First-principles data

At the r2SCAN+rVV10 level, the reaction Si-O + H2 → Si-H + H-O of one molecule with one Si-O bond in amorphous SiO2 of ordinary density, built by bond switching (at one 1.62 Å bond picked as typical, with the attacked Si bonded to 4 O, and the leaving O to 2 Si at an angle of 127° to the bond, in the product) (remark: the glass is a bond-switching model) shows a distance of the departing oxygen atom from the attacked silicon atom of 3.28 Å, a distance from the molecule-derived attacking H to the attacked Si site of 1.46 Å, an interatomic distance between the reacting molecule's attacking H and the migrating H of 2.27 Å and an O(leaving)–H(transferred) distance of 0.97 Å. At the r2SCAN+rVV10 level, the reaction Si-O + HBr → Si-Br + H-O of one molecule with one Si-O bond in Si4O5N2 (amorphous) (TS, one typical site with d(Si–O) = 1.64 Å and ∠Si–O–Si = 117° before reaction, attacked Si bound to 3 O + 1 N, leaving O to 2 Si) (remark: a learned potential made the glass) shows a distance of the departing oxygen atom from the attacked silicon atom of 1.81 Å, an interatomic distance from the attacked Si center to the Br of the reacting molecule of 2.84 Å, a distance between the Br of the molecule and the transferred H of 1.78 Å and an O(leaving)–H(transferred) distance of 1.07 Å. At the r2SCAN+rVV10 level, the reaction Si-O + CH3OH → Si-OCH3 + H-O of one molecule with one Si-O bond in Si22C22O33H66 supercell representing low-k OSG (SiCOH) with one terminal methyl per Si (with the unreacted molecule next to a single site chosen for low TS energy (bond length 1.64 Å, attacked Si bound to 3 O and 1 C, leaving O bound to 2 Si at 127° to the bond)) (remark: the glass is a bond-switching model) shows a distance of the departing oxygen atom from the attacked silicon atom of 1.66 Å, an interatomic distance from the attacked Si center to the O of the reacting molecule of 3.68 Å, a distance between the O of the molecule and the transferred H of 0.97 Å and an O(leaving)–H(transferred) distance of 1.94 Å. At the r2SCAN+rVV10 level, the reaction Si-O + H2S → Si-SH + H-O of one molecule with one Si-O bond in amorphous SiOCN with 11% H (modelled as Si40O40N18C10H14) (at one 1.62 Å bond picked as typical, with the attacked Si bonded to 3 O and 1 N, and the leaving O to 2 Si at an angle of 120° to the bond, in the product) (remark: the glass is a bond-switching model; the attacked bond doesn't fully break) shows a distance of the departing oxygen atom from the attacked silicon atom of 1.83 Å, an interatomic distance from the attacked Si center to the S of the reacting molecule of 2.21 Å, a distance between the S of the molecule and the transferred H of 3.69 Å and an O(leaving)–H(transferred) distance of 0.99 Å. At the r2SCAN+rVV10 level, the reaction Si-O + HCl → Si-Cl + H-O of one molecule with one Si-O bond in HfSiO4 (amorphous) (representative Si–O bond of 1.65 Å, attacked Si 4-coordinated by O, leaving O bonded to 1 Si and 2 Hf at 125° and 137° to the bond, reactant complex with the molecule alongside) (remark: a learned potential made the glass) shows a distance of the departing oxygen atom from the attacked silicon atom of 1.65 Å, an interatomic distance from the attacked Si center to the Cl of the reacting molecule of 3.69 Å, a distance between the Cl of the molecule and the transferred H of 1.31 Å and an O(leaving)–H(transferred) distance of 3.52 Å. According to r2SCAN+rVV10, the reaction Si-O + HBr → Si-Br + H-O of one molecule with one Si-O bond in non-crystalline SiOₓ of composition x = 1.75 (Si40O70 cell) (at one 1.63 Å bond picked for a low transition state, with the attacked Si bonded to 3 O and 1 Si, and the leaving O to 2 Si at an angle of 129° to the bond, at the transition state) (remark: the glass is a bond-switching model; the highest of 2 saddles) has a distance of the departing oxygen atom from the attacked silicon atom of 2.00 Å, an interatomic distance from the attacked Si center to the Br of the reacting molecule of 2.34 Å, a distance between the Br of the molecule and the transferred H of 3.71 Å and an O(leaving)–H(transferred) distance of 0.99 Å. At the r2SCAN+rVV10 level, the reaction Si-O + CH3OH → Si-OCH3 + H-O of one molecule with one Si-O bond in porous low-k organosilicate glass (SiCOH) with two methyl groups per three Si atoms (simulated as Si27C18O45H54) (unreacted molecule beside one Si–O bond (1.61 Å, chosen for a low saddle-point energy), Si under attack 4-fold coordinated by O, leaving O 2-fold by Si at 148° to the bond) (remark: the glass is a bond-switching model) shows a distance of the departing oxygen atom from the attacked silicon atom of 1.63 Å, an interatomic distance from the attacked Si center to the O of the reacting molecule of 3.35 Å, a distance between the O of the molecule and the transferred H of 0.97 Å and an O(leaving)–H(transferred) distance of 2.57 Å. At the r2SCAN+rVV10 level, the reaction Si-O + NH3 → Si-NH2 + H-O of one molecule with one Si-O bond in amorphous Y2Si2O7 (at one 1.64 Å bond picked as typical, with the attacked Si bonded to 4 O, and the leaving O to 1 Si and 2 Y at angles of 121° and 128° to the bond, with the molecule beside it, before it reacts) (remark: a learned potential made the glass; other bonds change too) shows a distance of the departing oxygen atom from the attacked silicon atom of 1.64 Å, an interatomic distance from the attacked Si center to the N of the reacting molecule of 4.07 Å, a distance between the N of the molecule and the transferred H of 1.02 Å and an O(leaving)–H(transferred) distance of 3.18 Å.